| Compound | System | Functional | Remark | ¹⁷O QCC (C_Q) [MHz] |
|---|---|---|---|---|
| InGaZnO4 in the amorphous state | O atom (bonded to 1 In and 2 Ga; 3.97 Å from the defect) at interstitial H (charge +1; as a hydroxyl; nearest metals Ga at 2.4 Å, In at 2.5 Å, In at 2.7 Å, In at 2.9 Å and In at 3.0 Å) | LAK on r2SCAN geometries | such values missed their lab check; a learned potential made the glass | 3.53 |